Computed values

H at an interstitial site in amorphous In-Ga-Zn oxide (In:Ga:Zn = 1:4:1 at. ratio), N = 174 atoms, sample 5, EF − E_CBM = 0, with respect to ½H2; r2SCAN meta-GGA (remark: a learned potential made the glass; not checked against measurements; the trap may ionise in a larger cell); formation energy of a hydroxyl with two nearby trapped electrons at the most stable site in charge state -1 0.32 eV